DFT results

Formula  System  Theory  Remark  Change in the electrostatic potential step (vacuum above minus below) [mV]  Switchable 2D polarization (half the magnitude of the change in the vertical dipole per area) [pC/m]
bilayer of WSiGeN4 (N-Ge-N-W-N-Si-N from the bottom) on WSiGeN4 (N-Si-N-W-N-Ge-N from the bottom) sliding from AbBcBbA BcCaCcB to AbBcBbA CaAbAaC stacking  stacking listed bottom to top, anions in uppercase  HSE06-D3(BJ) on r²SCAN+rVV10 geometries  not checked against measurements  -184.1  0.815
a parallel bilayer of GaSe-type AlTe sliding from AbbA BccB to AbbA CaaC stacking  sites lettered from the bottom, anions in capitals  HSE06-D3(BJ) on r²SCAN+rVV10 geometries  not checked against measurements  38.2  0.169
bilayer of SnSSe (S-Sn-Se from the bottom) on GaSe sliding from AbbA BcA to AbbA CaB stacking  stacking written from the bottom layer up, anion sites capitalized, lattice mismatch fully accommodated by strain  HSE06-D3(BJ) on r²SCAN+rVV10 geometries  not checked against measurements  52.2  0.231